1. In1 N3 Sc2 (C2/m), under +1.5% shear between [001] and [010]: PBEsol strain energy 1.231 meV atom⁻¹, stress in shear 2.252 GPa
2. In2O3 (Pbcn), -0.5% biaxial strain in the (100) plane: PET-MAD-S 1.6 (machine-learned potential) strain energy 0.535 meV atom⁻¹, mean in-plane stress (negative in compression) -1.396 GPa
3. hydrophilite (calcium dichloride), +2% biaxial strain parallel to (100), zero out-of-plane strain: MACE-MPA-0 (machine-learned potential) (remark: doubtful) strain energy 4.385 meV atom⁻¹, mean in-plane stress (negative in compression) 1.170 GPa
4. Pb2 S3 Se1 Sn2 (Pm), under +4.5% shear between [010] and [100]: PBEsol strain energy 5.082 meV atom⁻¹, stress in shear 1.371 GPa
5. orthorhombic tridymite (silicon(IV) oxide) (C222₁), -1% strain applied along the [010] axis: LDA strain energy 0.311 meV atom⁻¹, uniaxial stress (+ tensile, − compressive) -0.757 GPa
6. Mo5 W3 (C2), (001) biaxial strain, ε = +1.2%: r2SCAN (remark: doubtful) strain energy 6.588 meV atom⁻¹
7. monoclinic HfO2 (P21/c), -2% uniaxial strain along [010]: PBE strain energy 3.759 meV atom⁻¹, uniaxial stress (+ tensile, − compressive) -4.950 GPa
8. 2H-SiC (P63mc), +1% biaxial strain in the (11-20) plane: PBEsol strain energy 3.097 meV atom⁻¹, mean in-plane stress (negative in compression) 5.392 GPa
9. Ge3 Si2 Sn1 (P3m1), -1% strain applied along the [0001] axis: GFN1-xTB (tight binding) strain energy 0.835 meV atom⁻¹, uniaxial stress (+ tensile, − compressive) -1.079 GPa
10. Pb3 S2 Se2 Sn1 (Pmmm), -2% strain applied along the [100] axis: PET-OMAD-S (machine-learned potential) strain energy 1.334 meV atom⁻¹, uniaxial stress (+ tensile, − compressive) -0.792 GPa
11. elemental bismuth-I, under +3% shear between [1-100] and [0001]: revPBE+D3(BJ) strain energy 2.755 meV atom⁻¹, stress in shear 0.825 GPa
12. wurtzite GaAs (P63mc), +2.4% uniaxial strain along [11-20]: PET-OMAD-S (machine-learned potential) strain energy 3.706 meV atom⁻¹, uniaxial stress (+ tensile, − compressive) 2.185 GPa
13. C2 Ge1 Si1 (P3m1), +2% biaxial strain parallel to (0001), zero out-of-plane strain: r2SCAN strain energy 15.28 meV atom⁻¹, mean in-plane stress (negative in compression) 10.53 GPa
14. Hf1 Nb1 O8 V2 (C2/m), (100) biaxial strain, ε = +2.4%: PET-OMat-S (machine-learned potential) strain energy 11.54 meV atom⁻¹, mean in-plane stress (negative in compression) 6.597 GPa
15. Ag2 As1 Bi1 K4 (Amm2), (001) biaxial strain, ε = -1.5%: PBEsol strain energy 1.506 meV atom⁻¹, mean in-plane stress (negative in compression) -0.500 GPa
16. Hf1 O8 Si1 Ti1 Zr1 (P2), (100) biaxial strain, ε = +2%: MACE-MPA-0+D3(BJ) (machine-learned potential) strain energy 6.866 meV atom⁻¹, mean in-plane stress (negative in compression) 4.566 GPa
17. Ge3 Si1 (P3m1), (0001) biaxial strain, ε = +1.2%: GFN1-xTB (tight binding) strain energy 3.234 meV atom⁻¹, mean in-plane stress (negative in compression) 1.785 GPa
18. w-aluminium nitride, (0001) biaxial strain, ε = +2%: PBEsol strain energy 11.12 meV atom⁻¹, mean in-plane stress (negative in compression) 8.336 GPa
19. Al1 As3 Ba3 (Cmce), (001) biaxial strain, ε = +4.5%: PET-OMAD-S+D3(BJ) (machine-learned potential) strain energy 30.89 meV atom⁻¹, mean in-plane stress (negative in compression) 3.257 GPa
20. Mo1 W1 (Cmme), (001) biaxial strain, ε = -1.6%: EAM (force field) strain energy 13.59 meV atom⁻¹, mean in-plane stress (negative in compression) -8.861 GPa
21. Br1 F1 Na2 (Pmmn), -2.4% biaxial strain parallel to (100), zero out-of-plane strain: CHGNet 0.3.0 (machine-learned potential) strain energy 5.669 meV atom⁻¹, mean in-plane stress (negative in compression) -1.806 GPa
22. moschelite (dimercury diiodide) (I4/mmm), +1.5% strain applied along the [100] axis: BLYP+D3(BJ) strain energy 0.383 meV atom⁻¹, uniaxial stress (+ tensile, − compressive) 0.265 GPa
23. tetragonal pentatantalum trisilicide, (001) biaxial strain, ε = -1.6%: PET-OMat-S (machine-learned potential) strain energy 11.20 meV atom⁻¹, mean in-plane stress (negative in compression) -7.212 GPa
24. hexagonal diamond elemental silicon, +2.4% strain applied along the [1-100] axis: SCAN strain energy 6.507 meV atom⁻¹, uniaxial stress (+ tensile, − compressive) 4.352 GPa
25. Ge1 Si1 (Ama2), uniaxial [100] strain of +1.6%, laterally clamped: LDA strain energy 2.818 meV atom⁻¹, uniaxial stress (+ tensile, − compressive) 2.700 GPa
26. Lu1 O3 Y1 (P3m1), (0001) biaxial strain, ε = -1.5%: CHGNet 0.3.0 (machine-learned potential) strain energy 4.649 meV atom⁻¹, mean in-plane stress (negative in compression) -3.722 GPa
27. rock-salt ScN (Fm-3m), +0.5% uniaxial strain along [001]: PET-MAD-S 1.6 (machine-learned potential) strain energy 0.278 meV atom⁻¹, uniaxial stress (+ tensile, − compressive) 1.733 GPa
28. Al2 As1 Sb1 (R3m), +2% strain applied along the [11-20] axis: optB88-vdW strain energy 2.887 meV atom⁻¹, uniaxial stress (+ tensile, − compressive) 1.699 GPa
29. zirconium titanate (Cmmm), +0.75% strain applied along the [001] axis: rigid-ion Morse (force field) strain energy 0.683 meV atom⁻¹, uniaxial stress (+ tensile, − compressive) 2.509 GPa
30. In2GaAlAs4 (Pm), +3% biaxial strain in the (100) plane: PBE strain energy 16.67 meV atom⁻¹, mean in-plane stress (negative in compression) 3.292 GPa
31. Cl6 Cs4 Zn1 (Im-3m), -3% strain applied along the [001] axis: PBEsol strain energy 2.122 meV atom⁻¹, uniaxial stress (+ tensile, − compressive) -0.460 GPa
32. MnFe2Co (Pmmm), -0.75% uniaxial strain along [100]: MEAM (force field) strain energy 0.195 meV atom⁻¹, uniaxial stress (+ tensile, − compressive) -0.726 GPa